Simulation summary

- YIr2O6 [P-31m]: r2SCAN shifted to the HSE06 gap direct optical absorption coefficient α at λ = 589 nm 15 per μm
- LaNi₄Ag [P6̄m2]: r2SCAN + spin-orbit coupling m_orb(La) for M ∥ c -0.006 μ_B, La orbital magnetic moment (spin quantization axis along a) -0.006 μ_B
- LaTi₂Fe₉ [R3̄m]: r2SCAN + spin-orbit coupling magnetic anisotropy constant K 0.93 MJ/m³, magnetic anisotropy energy (MAE) 0.091 meV per magnetic atom, μ₀H_a 1.9 T, magnetic hardness parameter κ 0.88, upper limit of the energy product 299 kJ/m³
- BiCuS₂ [Pnma]: GW (G₀W₀@r2SCAN) calculated smallest direct band-gap energy E_g,dir 1.33 eV, quasiparticle weight at the valence band maximum 0.70, quasiparticle weight at the conduction band minimum 0.76, calculated band gap including spin-orbit coupling 0.99 eV, calculated lowest direct energy gap with spin–orbit effects 1.12 eV [measured: band gap = 1.65 eV (approximate value), band gap = 1.65 eV]
- SrRhIrO₆ [P312]: r2SCAN shifted to the HSE06 gap long-wavelength limit of the optical refractive index n_∞ 3.61, high-frequency relative permittivity 13.9, index of refraction n for 589 nm light 2.17, double refraction at long wavelengths 2.242, birefringence at a wavelength of 589 nm 1.089, direct absorption onset at α = 1 μm⁻¹ 1.02 eV
- t-zirconium oxide, W interstitial (Wᵢ), at the chemical potential limit most favorable to the defect: r2SCAN with HSE06 band edges (remark: further charges may be stable) defect formation energy of the +6 charge state for E_F at the valence band edge -14.10 eV, defect formation energy of the +5 charge state for E_F at the valence band edge -11.27 eV, defect formation energy of the +4 charge state for E_F at the valence band edge -8.54 eV, defect formation energy of the +3 charge state for E_F at the valence band edge -5.53 eV, defect formation energy of the +2 charge state for E_F at the valence band edge -2.60 eV
- PtIn2 on AlN(10-10): r²SCAN interfacial energy 2.20 J m⁻²
- Fe2Co3 [C2/m]: r2SCAN + spin-orbit coupling magnetic anisotropy constant K 0.25 MJ/m³, magnetic anisotropy energy (MAE) 0.018 meV per magnetic atom, μ₀H_a 0.27 T, magnetic hardness parameter κ 0.24, upper limit of the energy product 450 kJ/m³
- CaLaIrGe2 [C2/m]: r²SCAN EFG V_zz (Ir) 16.9 ×10²¹ V/m², electric field gradient asymmetry η at the iridium nucleus 0.02, absolute value of the nuclear quadrupole coupling constant of iridium 333 MHz, frequency of the uppermost Ir NQR line 167 MHz
- MgIrNbO₆ [P4₂nm]: r²SCAN EFG V_zz (Ir) 25.0 ×10²¹ V/m², electric field gradient asymmetry η at the iridium nucleus 0.22
- FeNi₃Al [C2/m]: r2SCAN + spin-orbit coupling μ_orb of Fe (spins ∥ [0.12 0 1]) 0.053 μ_B, μ_orb of Fe (spins ∥ [4 0 1̄]) 0.050 μ_B
- La2Ag3 [Cmcm]: r²SCAN E_above_hull 17 meV atom⁻¹, energy of cohesion 3.56 eV atom⁻¹, density of states at the Fermi level 0.84 per eV per atom, bare electronic specific heat coefficient γ 9.90 mJ/(mol K²), ρ 7.56 g/cm^3
- rhombohedral lanthanum oxide fluoride, vanadium substitutional on La: r2SCAN with HSE06 band edges classical electron capture barrier ΔE_b (initial charge +2) 0.47 eV
- benitoite-type BaTiSi₃O₉, neutral vacant Si site (Va_{Si}), Si-rich: r²SCAN ΔE_f 12.19 eV
- CuNiP₂O₇ [C2], evaluated at temperature T = 300 K: r2SCAN+U lattice component of thermal conductivity (κ_l) 1.5 W/(m K), monoisotopic lattice thermal conductivity 1.5 W/(m K)
- PtAuSn₂ [Pmmn], Mössbauer signal from 197Au nuclei: r²SCAN nuclear quadrupole splitting of Au 3.37 mm/s, EFG V_zz (Au) 31.2 ×10²¹ V/m², electric field gradient asymmetry η at the gold nucleus 0.33